Task: estimate the PBEsol result for ordered PtTa0.75Nb0.25 (#139).
Answer: elastic stiffness coefficient c33 457.6 GPa, elastic stiffness coefficient c44 171.6 GPa, isotropic Poisson ratio (VRH) 0.290, longitudinal wave velocity of the polycrystalline aggregate 4.891 km s⁻¹, aggregate shear-wave velocity V_S 2.661 km s⁻¹ and Debye temperature (elastic) 351.7 K

Task: estimate the PBEsol result for Ba2Cu2In (Immm).
Answer: ΔH_f -0.14 eV atom⁻¹

Task: estimate the PBEsol result for K6Hg3O (C2/m) (at 2 GPa).
Answer: mean atomic volume 30.5 Å3/atom

Q: What does r2SCAN give for ZrNb2 (#63) (remark: without LO-TO splitting)?
A: The highest optical phonon frequency at Γ is 206 cm-1.

Task: estimate the PBEsol result for CdSnAsBi (#24).
Answer: mean atomic volume 32.2 Å3/atom

Task: estimate the r2SCAN result for Ti2CS (R3m).
Answer: theoretical density 4.660 g/cm^3, nearest-neighbor distance averaged over all atoms 2.236 angstrom, unit cell dimension a 3.178 angstrom, cell parameter along the c axis 17.08 angstrom and ⟨d⟩ from the Ti site to its 3 NNs 2.157 angstrom
When Ti2CS (211 MAX phase, P63/mmc) is measured, the density is 4.6 g/cm³.

Q: What does LDA give for BaIrBr6 (R-3m)?
A: The elastic stiffness coefficient c33 is 94.87 GPa, the elastic stiffness coefficient c44 is 26.93 GPa, the isotropic Poisson ratio (VRH) is 0.324, the longitudinal wave velocity of the polycrystalline aggregate is 3.411 km s⁻¹, the aggregate shear-wave velocity V_S is 1.739 km s⁻¹ and the Debye temperature (elastic) is 194.1 K.

Q: What does r2SCAN give for InCu2Sn4 (#166) (biaxially strained by +2% in the (11-20) plane)?
A: The calculated E_gap is 0.00 eV.

Task: estimate the HSE06 result for MgZn4Se3Te2 (#160) (ε_biax = +2% in the (0001) plane, all other strains zero).
Answer: calculated E_gap 1.49 eV

Task: estimate the LDA result for Pd5Al3 (#65) (in the unit cell of Ni5Al3).
Answer: density of states N(E) averaged over approximately E_F ± 0.2 eV 0.263 states/eV per atom

Task: estimate the r2SCAN result for ordered Mg0.5Cd0.5O (#166) (biaxially strained by +1% in the (0001) plane).
Answer: energy difference ΔE with respect to the unstrained lattice 1.841 meV/atom and mean biaxial stress (tension positive) 2.809 GPa

Q: What does PBEsol give for Mn4Pd4Ge (#139) (remark: not the ground state)?
A: The ΔH_f is -0.06 eV atom⁻¹.